acac* → CH3C(O)CC(CH3)O* + H* on the Mo(110) surface, acac: acetylacetonate by harmonic transition-state theory on RPBE//rev-vdW-DF2 -> log10(k_f/s⁻¹) at 200 °C 8.3, log10(k_f/s⁻¹) at 300 °C 9.2, log10(k_f/s⁻¹) at 400 °C 9.8, 300 °C reverse rate constant per site at unit coverages, log10(k/s⁻¹) 2.5
CC(O)O* dissociation into CO2* and C* on Ru(0001) by harmonic transition-state theory on RPBE//rev-vdW-DF2 -> log10(k_f/s⁻¹) at 200 °C 8.4, log10(k_f/s⁻¹) at 300 °C 9.3, log10(k_f/s⁻¹) at 400 °C 9.9, 300 °C reverse rate constant per site at unit coverages, log10(k/s⁻¹) 8.7